DFT results

Calculations on LuScAl2O6 [Pmc21] with r²SCAN yield a shear modulus G of 128 GPa and an E of 323 GPa.

Calculations on LiBeAs [No. 194] (temperature: 300) with Boltzmann equation in PET-MAD, on a structure that the potential relaxed and DFT didn't yield a mean lattice thermal conductivity κL at 300 K (BTE, machine learning potential) of 4.77 W m-1 K-1, a κph at 300 K along the most thermally conductive direction, from the BTE using a machine learning potential (MLP) of 6.30 W m-1 K-1, a phonon thermal conductivity κph in the direction where it is lowest, from the Boltzmann equation with an ML potential at 300 K of 1.72 W m-1 K-1, a lattice thermal conductivity anisotropy ratio κ_max/κ_min at 300 K (BTE, machine-learned potential) of 3.67, an average lattice thermal conductivity without isotope scattering at 300 K from the Boltzmann transport equation with a machine-learned interatomic potential of 4.79 W m-1 K-1 and an average phonon linewidth as a percentage of frequency at 300 K from a BTE calculation with a machine learning potential (MLP) of 5.88 %.

Calculations on La4Bi2Mn2O4Te [I4/mmm] with HSE yield a net spin moment of 0.00 Bohr magnetons per atom.

With r²SCAN, we obtain for BaLa6In [No. 123] a computed band gap Eg of 0.00 eV.